TiNbC2 (P4/mmm), neutral Ti-on-Nb antisite, 32-atom cell | DFT-PBEsol | mean density of states in a window of roughly ±0.4 eV centred on E_F 0.297 states/eV per atom
tetragonal CrTi₃C₂N₂ (P4mm, No. 99), neutral missing nitrogen atom (V_N) (next to 4 Cr and 2 Ti), 32-atom supercell | DFT-HSE06 | mean density of states in a window of roughly ±0.4 eV centred on E_F 0.146 states/eV per atom | total magnetic moment per cell 0.000 Bohr magnetons | maximum spin magnetic moment on a single atom 2.699 Bohr magnetons
tetragonal MnNi₆Zn (P4/mmm, No. 123) | HLE17 | mean density of states in a window of roughly ±0.4 eV centred on E_F 0.745 states/eV per atom | spin polarization ratio near the Fermi energy -57.52 % | maximum spin magnetic moment on a single atom 3.937 Bohr magnetons
hexagonal Ti₂VC (P6₃/mmc, No. 194), neutral missing carbon atom (Va_C), 32-atom supercell | DFT-HSE06 (remark: doubtful: the cells may differ in a second way, such as a distortion that only some of them made, so their differences needn't come from the stated change) | mean density of states in a window of roughly ±0.4 eV centred on E_F 0.661 states/eV per atom
tetragonal Ca₂PtAu (P4/mmm, No. 123), indium substituting for gold (In_Au), 1 in every 8 substituted | DFT-PBEsol | mean density of states in a window of roughly ±0.4 eV centred on E_F 0.431 states/eV per atom
monoclinic FeCo₇Ni₄ (Cm, No. 8) | DFT-r2SCAN | mean density of states in a window of roughly ±0.4 eV centred on E_F 0.891 states/eV per atom | spin polarization ratio near the Fermi energy -67.19 % | maximum spin magnetic moment on a single atom 2.941 Bohr magnetons
1T-VS₂ | PBEsol+SOC | mean density of states in a window of roughly ±0.4 eV centred on E_F 0.642 states/eV per atom | maximum spin magnetic moment on a single atom 0.493 Bohr magnetons | largest orbital moment magnitude on any atom 0.007 Bohr magnetons
monoclinic Pd₂Au₁₆In₉ (Cm, No. 8), distant dopant pair | DFT-PBEsol | mean density of states in a window of roughly ±0.4 eV centred on E_F 0.326 states/eV per atom